Calculated properties

a-InGaZnO (In:Ga:Zn = 4:1:1), O atom (bonded to 3 In and 1 Ga; 3.22 Å from the defect) at interstitial H (charge -1; as a hydroxyl; nearest metals In at 2.3 Å, Zn at 2.4 Å, In at 2.5 Å, Zn at 2.5 Å and In at 2.7 Å) by r²SCAN (remark: such values missed their lab check; a learned potential made the glass; it may ionize in a larger cell; metals trap two of the electrons, and in HSE06 such forms are almost never as stable as charge +1) -> ¹⁷O quadrupole coupling constant (C_Q) 3.03 MHz, asymmetry parameter η of the electric field gradient tensor 0.32
a-InGaZnO (In:Ga:Zn = 1:3:6), O atom (neighbours Ga at 1.84 Å (which has 4 O), Zn at 1.88 Å (3 O), Zn at 1.97 Å (5 O); 2.45 Å from the defect) at interstitial H (charge 0; as H on metal; nearest metals Zn at 1.7 Å, Zn at 1.7 Å, Ga at 2.8 Å, Zn at 2.8 Å and Zn at 3.1 Å) by r²SCAN (remark: a learned potential made the glass; the structure isn't a minimum in HSE06; this form is never the stable one in HSE06) -> atomic s spin population ρs in the PAW sphere 0.003 electrons, p component of the local spin magnetization in the PAW sphere 0.105 electrons
tungsten silicide (WSi2) in I4/mmm, No. 139, (103) surface plane, axes: 3.2 × 3.2 × 7.9 Å by RPBE//rev-vdW-DF2 (remark: not checked against measurements) -> workfunction 4.41 eV; vs observed: WSi2 (I4/mmm): work function = 4.62 eV
an intermediate of the gas-phase ligand exchange Ni(tmeda)Cl2 + AlH(CH3)2 → NiH(tmeda)Cl + Al(CH3)2Cl, triplet, with both the old and the new bonds; tmeda: tetramethylethylenediamine by ωB97X-D3(BJ) -> S − ΣS(free reactants) at 298 K, 1 bar -185.9 J/(mol K), length of the additional Ni-Al bond between the two reactants 2.75 Å, MBO of the extra Ni–Al bond between the two reactants 0.19, total Hirshfeld charge of the reactant 1 fragment 0.16 e, spin density summed over the first reactant's atoms 1.93
gas-phase dissociation Ru(CO)3(PMe3) → Ru(CO)3 + PMe3 by B2GP-PLYP-D3(BJ)//ωB97X-D3(BJ) (remark: not checked against measurements) -> bond dissociation energy at 0 K 2.43 eV
gas-phase reaction RuCp2 + SiH(OSiH3)3 → RuHCp + Si(OSiH3)3(cyclo[CHCHCHCHCH]), second reactant: a molecular model of a hydride; surface modeled: silica by r2SCAN-D4//ωB97X-D3(BJ) (remark: not checked against measurements) -> enthalpy of reaction at 298 K 329.2 kJ/mol
pair of neutral H and Zr atoms in vacuum, lowest electronic state found, unrestricted calculation by scalar-relativistic PBE0 (remark: unlike r2SCAN's) -> net number of unpaired electrons at 0.4 Å 3, net number of unpaired electrons at 1.2 Å 1, net number of unpaired electrons at 1.3 Å 1
GaN (wurtzite), Sc content 25% of cation sites, Ga36Sc12N48 SQS (one configuration), (0001) film strained biaxially by +1%, homogeneous +P to -P or reverse switching through the layered hexagonal structure by LDA (remark: not checked against measurements) -> polarization reversal barrier 320.5 meV per formula unit, relative energy of the reversed state (initial state = 0, dopants not redistributed) 2.2 meV per formula unit